Simulation summary

| Formula | System | Method | Remark | Result |
|---|---|---|---|---|
| S substituting for Al at the Σ5 (210)[001] symmetric tilt grain boundary in CsCl-type NiAl | 1.36 solute atoms per nm² | LAK + Landauer transport | the same calculation in r2SCAN missed its lab check on pure metals' clean boundaries; may not be converged | excess specific resistance relative to the clean boundary -0.011 fΩ m²; AR 0.840 fΩ m²; ⟨R⟩, average electron reflection probability 46.0 %; G/A (Landauer) 0.5474 ×10¹⁵ S/m² |
| H_i in bcc Mo at the asymmetric Σ75 GB (3 -4 0)/(2 -11 10), 52.2° | site ranked 107 of 210 by stability with a machine-learned interatomic potential (1 = most stable), 0.67 solute atoms/nm² | PBEsol + Landauer transport | the same calculation in r2SCAN missed its lab check on pure metals' clean boundaries | excess specific resistance relative to the clean boundary 0.011 fΩ m²; AR 0.917 fΩ m²; R̄ (incident from (3 -4 0) grain) 53.1 %; R̄ (incident from (2 -11 10) grain) 52.4 %; G/A (Landauer) 0.5750 ×10¹⁵ S/m² |
| oxygen at the asymmetric (10 -9 -1 7)/(5 -11 6 7) grain boundary with 22° misorientation in hexagonal close-packed ruthenium | lowest-energy solute arrangement identified, 3.37 per nm² | LAK + Landauer transport | the same calculation in r2SCAN missed its lab check on pure metals' clean boundaries; a lower structure may exist | excess specific resistance relative to the clean boundary 0.144 fΩ m²; AR 0.808 fΩ m²; R̄ (incident from (10 -9 -1 7) grain) 55.8 %; R̄ (incident from (5 -11 6 7) grain) 56.8 %; G/A (Landauer) 0.6964 ×10¹⁵ S/m² |
| Mo substituting for Al at the Σ5 (310)[001] symmetric tilt grain boundary in CsCl-type RuAl | 3.55 solute atoms per nm² | r2SCAN + Landauer transport | this method missed its lab check on pure metals' clean boundaries; the solute hardly binds there; the solute's site lies off the boundary plane; may not be converged | excess specific resistance relative to the clean boundary 0.15 fΩ m²; AR 2.55 fΩ m²; ⟨R⟩, average electron reflection probability 76.9 %; G/A (Landauer) 0.3019 ×10¹⁵ S/m² |
| carbon at the asymmetric Σ75 (3 -4 0)/(2 -11 10) grain boundary with 52.2° misorientation in body-centered cubic tungsten | lowest-energy solute arrangement identified, 2.66 per nm² | PBEsol + Landauer transport | the same calculation in r2SCAN missed its lab check on pure metals' clean boundaries | excess specific resistance relative to the clean boundary 0.073 fΩ m²; AR 1.55 fΩ m²; R̄ (incident from (3 -4 0) grain) 57.8 %; R̄ (incident from (2 -11 10) grain) 58.3 %; G/A (Landauer) 0.3747 ×10¹⁵ S/m² |
| H at the Σ9 symmetric tilt GB in fcc Rh with boundary plane (221) and tilt axis [1-10] | interstitial solute, 2.31×10¹⁴ atoms/cm² | LAK + Landauer transport | the same calculation in r2SCAN missed its lab check on pure metals' clean boundaries; may not be converged | excess specific resistance relative to the clean boundary 0.003 fΩ m²; AR 0.400 fΩ m²; ⟨R⟩, average electron reflection probability 47.6 %; G/A (Landauer) 1.191 ×10¹⁵ S/m² |
| C at the Σ9 symmetric tilt GB in fcc Ir with boundary plane (221) and tilt axis [1-10] | interstitial solute, 2.25×10¹⁴ atoms/cm² | PBEsol + spin-orbit coupling + Landauer transport | the same calculation in r2SCAN missed its lab check on pure metals' clean boundaries; may not be converged | excess specific resistance relative to the clean boundary 0.058 fΩ m²; AR 0.730 fΩ m²; ⟨R⟩, average electron reflection probability 57.7 %; G/A (Landauer) 0.7911 ×10¹⁵ S/m² |
| fcc Cu Σ3(112)[1-10] symmetric tilt GB with P solute | occupying Cu lattice sites, 1.6 solutes per nm² | r2SCAN + Landauer transport | this method missed its lab check on pure metals' clean boundaries; may not be converged | excess specific resistance relative to the clean boundary 0.167 fΩ m²; AR 0.272 fΩ m²; ⟨R⟩, average electron reflection probability 23.5 %; G/A (Landauer) 0.8629 ×10¹⁵ S/m² |
| Si at the Σ11 STGB (boundary plane (113), tilt axis [1-10]) in fcc Al | occupying Al lattice sites, 1.08 solutes per nm² | r2SCAN + Landauer transport | this method missed its lab check on pure metals' clean boundaries; may not be converged | excess specific resistance relative to the clean boundary 0.002 fΩ m²; AR 0.349 fΩ m²; ⟨R⟩, average electron reflection probability 33.4 %; G/A (Landauer) 0.9569 ×10¹⁵ S/m² |
| 52.2°-misoriented bicrystal of CsCl-type RhAl with Al replaced by Rh at the asymmetric Σ75 (3 -4 0)/(2 -11 10) interface | 6.01 antisites per square nanometer, most stable of the structures examined | r2SCAN + Landauer transport | this method missed its lab check on pure metals' clean boundaries; includes any change in the boundary's own structure; a lower structure may exist | excess specific resistance relative to the clean boundary -0.99 fΩ m² |
| O at an interstitial site of the asymmetric (1 -5 5)/(-7 -1 1) grain boundary (Σ17, 61.9°) in fluorite CoSi2 | site ranked 3 of 77 by stability with a machine-learned interatomic potential (1 = most stable), 0.99 solute atoms/nm² | PBEsol + Landauer transport | the same calculation in r2SCAN missed its lab check on pure metals' clean boundaries; may depend on the cell's size; may not be converged | excess specific resistance relative to the clean boundary -0.32 fΩ m²; AR 2.53 fΩ m²; R̄ (incident from (1 -5 5) grain) 67.2 %; R̄ (incident from (-7 -1 1) grain) 66.9 %; G/A (Landauer) 0.2647 ×10¹⁵ S/m² |
| Σ5 (210)[001] symmetric tilt grain boundary of Cu3Au-type Al3Sc with substitutional W on Sc sites | areal solute density 2.68 atoms/nm² | r2SCAN + Landauer transport | this method missed its lab check on pure metals' clean boundaries; may not be converged | excess specific resistance relative to the clean boundary 0.67 fΩ m²; AR 2.20 fΩ m²; ⟨R⟩, average electron reflection probability 55.9 %; G/A (Landauer) 0.2539 ×10¹⁵ S/m² |
| interstitial F at the (011) twin boundary of C54-TiSi2 | coverage of 3.53 solute atoms per nm², with c the longest axis and a the shortest | r2SCAN + Landauer transport | this method missed its lab check on pure metals' clean boundaries | excess specific resistance relative to the clean boundary 1.27 fΩ m²; AR 2.10 fΩ m²; ⟨R⟩, average electron reflection probability 56.2 %; G/A (Landauer) 0.2681 ×10¹⁵ S/m² |
| Zn substituting for Al at the (101)[010] symmetric tilt grain boundary in θ-CuAl2 | areal solute density 4.34 atoms/nm² | PBEsol + Landauer transport | the same calculation in r2SCAN missed its lab check on pure metals' clean boundaries; a lower structure of the clean boundary exists; may not be converged | excess specific resistance relative to the clean boundary -0.072 fΩ m²; AR 0.565 fΩ m²; ⟨R⟩, average electron reflection probability 36.4 %; G/A (Landauer) 0.6433 ×10¹⁵ S/m² |